Task: estimate the transition-state theory on ωB97M(2)//PBE0-D3(BJ) result for the gas-phase reaction Ge(OMe)4 + H2O → Ge(OH)(OMe)3 + MeOH (remark: not checked against measurements; the barrier from the reactants' complex may be much higher).
Answer: log10 of the pseudo-first-order rate constant in s⁻¹ at 100 Pa of co-reactant and 200 °C -4.5, log10 of the pseudo-first-order rate constant in s⁻¹ at 100 Pa of co-reactant and 300 °C -3.3 and log10 of the pseudo-first-order rate constant in s⁻¹ at 100 Pa of co-reactant and 400 °C -2.5

Task: estimate the transition-state theory on ωB97M-V//PBE0-D3(BJ) result for the gas-phase reaction WO2Br2 + SiH4 → WO2HBr + SiH3Br (remark: not checked against measurements).
Answer: log10 of the pseudo-first-order rate constant in s⁻¹ at 100 Pa of co-reactant and 200 °C -9.2, log10 of the pseudo-first-order rate constant in s⁻¹ at 100 Pa of co-reactant and 300 °C -7.1 and log10 of the pseudo-first-order rate constant in s⁻¹ at 100 Pa of co-reactant and 400 °C -5.6

Q: What does transition-state theory on CCSD(T)//PBE0-D3(BJ) give for the gas-phase reaction SnBr4 + H2O → SnBr3(OH) + HBr (remark: not checked against measurements; the barrier from the reactants' complex may be much higher)?
A: The log10 of the pseudo-first-order rate constant in s⁻¹ at 100 Pa of co-reactant and 200 °C is -5.7, the log10 of the pseudo-first-order rate constant in s⁻¹ at 100 Pa of co-reactant and 300 °C is -4.1 and the log10 of the pseudo-first-order rate constant in s⁻¹ at 100 Pa of co-reactant and 400 °C is -2.9.

Task: estimate the transition-state theory on r2SCAN-D4//PBE0-D3(BJ) result for the gas-phase reaction Si(NEt2)4 + H2O → Si(NEt2)3(OH) + HNEt2 (remark: not checked against measurements; the barrier from the reactants' complex may be much higher).
Answer: log10 of the pseudo-first-order rate constant in s⁻¹ at 100 Pa of co-reactant and 200 °C -10.3, log10 of the pseudo-first-order rate constant in s⁻¹ at 100 Pa of co-reactant and 300 °C -8.2 and log10 of the pseudo-first-order rate constant in s⁻¹ at 100 Pa of co-reactant and 400 °C -6.7

Task: estimate the transition-state theory on CCSD(T)//PBE0-D3(BJ) result for the gas-phase reaction SnCl4 + H2O → SnCl3(OH) + HCl (remark: not checked against measurements; the barrier from the reactants' complex may be much higher).
Answer: log10 of the pseudo-first-order rate constant in s⁻¹ at 100 Pa of co-reactant and 200 °C -4.2, log10 of the pseudo-first-order rate constant in s⁻¹ at 100 Pa of co-reactant and 300 °C -2.9 and log10 of the pseudo-first-order rate constant in s⁻¹ at 100 Pa of co-reactant and 400 °C -1.9

Task: estimate the transition-state theory on ωB97M-V//PBE0-D3(BJ) result for the gas-phase reaction WBr4 + NH3 → WBr3(NH2) + HBr (remark: not checked against measurements; the barrier from the reactants' complex may be much higher).
Answer: log10 of the pseudo-first-order rate constant in s⁻¹ at 100 Pa of co-reactant and 200 °C -2.8, log10 of the pseudo-first-order rate constant in s⁻¹ at 100 Pa of co-reactant and 300 °C -1.7 and log10 of the pseudo-first-order rate constant in s⁻¹ at 100 Pa of co-reactant and 400 °C -0.8

Q: What does transition-state theory on ωB97M(2)//PBE0-D3(BJ) give for the gas-phase reaction SiH4 + NH3 → SiH3(NH2) + H2 (remark: not checked against measurements; the barrier from the reactants' complex may be much higher)?
A: The log10 of the pseudo-first-order rate constant in s⁻¹ at 100 Pa of co-reactant and 200 °C is -16.3, the log10 of the pseudo-first-order rate constant in s⁻¹ at 100 Pa of co-reactant and 300 °C is -12.8 and the log10 of the pseudo-first-order rate constant in s⁻¹ at 100 Pa of co-reactant and 400 °C is -10.3.

Q: What does transition-state theory on ωB97M(2)//PBE0-D3(BJ) give for the gas-phase reaction Mo(Me-amd)3 + H2 → MoH(Me-amd)2 + HMe-amd (Me-amd: N,N'-dimethylacetamidinato) (remark: not checked against measurements; oxidative addition wasn't searched)?
A: The log10 of the pseudo-first-order rate constant in s⁻¹ at 100 Pa of co-reactant and 200 °C is -14.4, the log10 of the pseudo-first-order rate constant in s⁻¹ at 100 Pa of co-reactant and 300 °C is -11.3 and the log10 of the pseudo-first-order rate constant in s⁻¹ at 100 Pa of co-reactant and 400 °C is -9.2.